Simulation summary

At the DFT (r2SCAN) level, an additional B atom in a-MoN (in one cell, at the highest saddle of the easiest endless path, with nearby atoms N 1.97, Mo 2.02, Mo 2.04, Mo 2.25, Mo 2.25, Mo 2.55 Å away, without zero-point energy) (remark: not checked against measurements; for H in metallic glasses such barriers are mostly above the measured ones; a learned potential made the glass) shows an activation energy of permeation (per atom, from α-rhombohedral B) of 2.33 eV and an activation energy of diffusion of 3.24 eV.

At the DFT (r2SCAN) level, an additional H atom in a-WN (in one cell, at the highest saddle of the easiest endless path, with nearby atoms N 1.27, N 1.33, W 2.01, W 2.25, W 2.52 Å away, without zero-point energy) (remark: not checked against measurements; for H in metallic glasses such barriers are mostly above the measured ones; a learned potential made the glass) shows an activation energy of permeation (per atom, from H2 gas) of 1.29 eV and an activation energy of diffusion of 1.67 eV.

According to DFT (r2SCAN), an additional F atom in a-TiN (in one cell, at the highest saddle of the easiest endless path, with nearby atoms Ti 1.94, Ti 2.05, N 2.16, Ti 2.25 Å away, without zero-point energy) (remark: not checked against measurements; a cell of the glass isn't fully settled; for H in metallic glasses such barriers are mostly above the measured ones; a learned potential made the glass) has an activation energy of permeation (per atom, from F2 gas) of -1.43 eV.

According to RPBE on rescaled r2SCAN geometries, an additional N atom in a-WN (in one cell, at the highest saddle of the easiest endless path, with nearby atoms N 1.75, W 1.86, W 1.93 Å away, without zero-point energy) (remark: not checked against measurements; exchange with the host's own atoms wasn't searched, and may be easier; for H in metallic glasses such barriers are mostly above the measured ones; a learned potential made the glass) has an activation energy of permeation (per atom, from N2 gas) of 2.39 eV and an activation energy of diffusion of 2.43 eV.

At the RPBE on rescaled r2SCAN geometries level, an additional N atom in a-TaN (in one simulation cell, at the highest saddle point of the most favorable long-range diffusion path, 1.95, 2.06 and 2.09 Å from neighboring Ta atoms, excluding zero-point energy) (remark: not checked against measurements; exchange with the host's own atoms wasn't searched, and may be easier; for H in metallic glasses such barriers are mostly above the measured ones; a learned potential made the glass) shows an activation energy of permeation (per atom, from N2 gas) of 2.00 eV and an activation energy of diffusion of 3.15 eV.

At the DFT (r2SCAN) level, an extra C atom in amorphous W2N (in one cell, at the highest saddle of the easiest endless path, with nearby atoms W 1.92, W 1.99, W 2.01 Å away, without zero-point energy) (remark: not checked against measurements; for H in metallic glasses such barriers are mostly above the measured ones; a learned potential made the glass) shows an activation energy of permeation (per atom, from diamond) of 1.91 eV.

According to PBEsol on rescaled r2SCAN geometries, an additional F atom in a-WSi<sub>2</sub> (in one simulation cell, at the highest saddle point of the most favorable long-range diffusion path, 1.69, 2.31 and 2.60 Å from neighboring Si atoms, excluding zero-point energy) (remark: not checked against measurements; for H in metallic glasses such barriers are mostly above the measured ones; a learned potential made the glass) has an activation energy of permeation (per atom, from F2 gas) of -0.39 eV and an activation energy of diffusion of 2.26 eV.

According to DFT (r2SCAN), an additional O atom in a-TiSi (in one cell, at the highest saddle of the easiest endless path, with nearby atoms Si 1.69, Ti 2.00, Ti 2.06 Å away, without zero-point energy) (remark: not checked against measurements; for H in metallic glasses such barriers are mostly above the measured ones; a learned potential made the glass) has an activation energy of permeation (per atom, from triplet O2 gas) of -2.14 eV.

According to PBEsol on rescaled r2SCAN geometries, an additional H atom in a-Ta<sub>4</sub>N<sub>5</sub> (in one simulation cell, at the highest saddle point of the most favorable long-range diffusion path, 1.72, 1.80 and 2.00 Å from neighboring Ta atoms, excluding zero-point energy) (remark: not checked against measurements; for H in metallic glasses such barriers are mostly above the measured ones; a learned potential made the glass) has an activation energy of permeation (per atom, from H2 gas) of 1.13 eV and an activation energy of diffusion of 1.68 eV.

At the RPBE on rescaled r2SCAN geometries level, an extra F atom in amorphous MoN (in one cell, at the highest saddle of the easiest endless path, with nearby atoms Mo 2.11, Mo 2.17, Mo 2.23, N 2.25 Å away, without zero-point energy) (remark: not checked against measurements; for H in metallic glasses such barriers are mostly above the measured ones; a learned potential made the glass) shows an activation energy of permeation (per atom, from F2 gas) of -0.26 eV and an activation energy of diffusion of 2.53 eV.

According to DFT (r2SCAN), an additional H atom in a-Pd<sub>80</sub>Si<sub>20</sub> (in one simulation cell, at the highest saddle point of the most favorable long-range diffusion path, 1.74, 1.75 and 1.82 Å from neighboring Pd atoms, excluding zero-point energy) (remark: this method missed its lab check on diffusion barriers; for H in metallic glasses such barriers are mostly above the measured ones; a learned potential made the glass) has an activation energy of permeation (per atom, from H2 gas) of 0.20 eV and an activation energy of diffusion of 0.36 eV.

At the RPBE on rescaled r2SCAN geometries level, an additional O atom in a-Ta<sub>36</sub>Si<sub>14</sub>N<sub>50</sub> (in one cell, at the highest saddle of the easiest endless path, with nearby atoms Si 1.67, Ta 2.02, Ta 2.08 Å away, without zero-point energy) (remark: not checked against measurements; one hop may have a higher saddle; the chain of hops may not join up in DFT; for H in metallic glasses such barriers are mostly above the measured ones; a learned potential made the glass) shows an activation energy of permeation (per atom, from triplet O2 gas) of -1.20 eV and an activation energy of diffusion of 2.13 eV.

At the DFT (r2SCAN) level, an additional H atom in a-TiSi (in one cell, at the highest saddle of the easiest endless path, with nearby atoms Si 1.71, Ti 1.73, Ti 1.74 Å away, without zero-point energy) (remark: not checked against measurements; for H in metallic glasses such barriers are mostly above the measured ones; a learned potential made the glass) shows an activation energy of permeation (per atom, from H2 gas) of 0.63 eV and an activation energy of diffusion of 1.14 eV.

According to DFT (r2SCAN), an additional Cl atom in a-Ti<sub>42</sub>Si<sub>8</sub>N<sub>50</sub> (not ZPE-corrected, mean across cells) (remark: not checked against measurements; the glass itself settled at a saddle, which makes this unsure; for H in metallic glasses such barriers are mostly above the measured ones; a learned potential made the glass) has an activation energy of permeation (per atom, from Cl2 gas) of 2.05 eV.

At the DFT (r2SCAN) level, an additional H atom in a-TiN (in one cell, at the highest saddle of the easiest endless path, with nearby atoms N 1.40, Ti 1.78, Ti 2.26 Å away, without zero-point energy) (remark: not checked against measurements; for H in metallic glasses such barriers are mostly above the measured ones; a learned potential made the glass) shows an activation energy of permeation (per atom, from H2 gas) of 1.28 eV and an activation energy of diffusion of 1.97 eV.

According to PBEsol on rescaled r2SCAN geometries, an extra F atom in amorphous Ti35Al15N50 (in one cell, at the highest saddle of the easiest endless path, with nearby atoms Al 1.82, Ti 2.06, Ti 2.26, Ti 2.30, Ti 2.49, Ti 2.60 Å away, without zero-point energy) (remark: not checked against measurements; for H in metallic glasses such barriers are mostly above the measured ones; a learned potential made the glass) has an activation energy of permeation (per atom, from F2 gas) of -1.79 eV and an activation energy of diffusion of 2.87 eV.